First-principles data

Formula	Symmetry	Functional	Enthalpy of formation [eV per atom]
Li4AuNI2	Immm	PBEsol	-0.82
SrYNO	P4/mmm	HSE06	-2.18